Calculated properties

r2SCAN+rVV10 run on CaAg8Cd2MnGe4Te8Se8 (C2) (remark: the magnetic order is undecided) finished: magnetic moment per atom = 0.16 Bohr magnetons per atom
r2SCAN run on tetragonal Y3Ga2 intermetallic (P4/mbm) finished: magnetic moment per atom = 0.00 Bohr magnetons per atom
r2SCAN run on monoclinic Bi2TiO5 (bismuth titanium oxide) (P2_1), (10-2)-oriented surface (remark: perhaps lowered by a distortion) finished: surface energy γ = 0.58 J/m²
r2SCAN run on monoclinic C4Cs2N4Ni (C2/m) finished: shear modulus G = 4 GPa, elastic modulus (E) = 11 GPa